First-principles data

| crystal | system | theory | remark | oxygen-17 quadrupolar coupling C_Q [MHz] |
|---|---|---|---|---|
| InGaZnO4 in the amorphous state | O atom (bonded to 2 Ga and 1 Zn; 2.97 Å from the defect) at interstitial H (charge -1; as H on metal; nearest metals Zn at 1.7 Å, Zn at 1.8 Å, Ga at 3.0 Å, Ga at 3.0 Å and Zn at 3.2 Å) | HSE06 on r2SCAN geometries | such values missed their lab check; a learned potential made the glass; usually not the lowest form at this charge | 6.38 |